Calculated properties

* amorphous In-Ga-Zn oxide (In:Ga:Zn = 4:2:3), H atom (neighbours Zn at 1.72 Å (which has 4 O), In at 2.38 Å (5 O); nearest O at 2.33 and 2.63 Å) with the most spin in its sphere at interstitial H (charge 0; as H on metal; nearest metals Zn at 1.7 Å, In at 2.4 Å, Zn at 3.0 Å, In at 3.2 Å and Zn at 3.2 Å): LAK on r²SCAN geometries (remark: a learned potential made the glass; the structure isn't a minimum in HSE06; this form is never the stable one in HSE06) ¹H isotropic hyperfine coupling constant 838 MHz, ¹H hyperfine coupling tensor principal component (smallest in magnitude) 836 MHz, principal value of A(¹H) with the second-largest magnitude 837 MHz, strongest principal hyperfine coupling to the hydrogen-1 nucleus 841 MHz
* 6-cation-layer brookite TiO2(100) slab in vacuum, orientation given for a 9.2 × 5.4 × 5.1 Å bulk cell, excess oxygen bound as peroxide, 1 O per 28 Å² cell on each surface: one-shot HSE06 on r²SCAN+rVV10 orbitals and geometries (remark: not checked against measurements; the k-mesh can miss a band edge) energy from the valence band maximum to the vacuum level (average of both surfaces) 8.88 eV
* hydrogenated a-SiC containing 42 atom % H (Si40C44H60 supercell), reaction Si-H + H2O → Si-OH + H2 of one molecule with one Si-H bond, cleavage of one 1.49 Å bond chosen for a low-lying transition state, the Si under attack having one H neighbor at 1.49 Å and three C at 1.86, 1.90 and 1.92 Å, the leaving H bonded to 1 Si: PBE0-D3(BJ) on r²SCAN+rVV10 geometries (remark: the glass is a bond-switching model) computed band gap E_g at Γ of the pristine host (no molecule present) 4.32 eV, computed Γ-point band gap of the supercell in the pre-reaction complex 4.33 eV, computed E_LUMO − E_HOMO at Γ for the TS cell 4.38 eV, computed E_g(Γ) of the product cell 4.35 eV
* wurtzite AlN (P63mc), vacancy of N next to interstitial H, charge +1, spin 1/2, about C1 symmetry, nucleus: N with 4 Al at 1.85 to 1.90 Å, 1.85 Å from the atom with the most spin, mean of 2 alike: HSE06 (remark: this charge is never the stable one) ¹⁴N A-tensor eigenvalue of smallest magnitude 12.4 MHz, principal component of A(¹⁴N) with the second-largest magnitude 12.5 MHz, A(¹⁴N) principal value (largest in magnitude) 18.2 MHz, core spin-polarisation contribution to the ¹⁴N Fermi contact term -1.57 MHz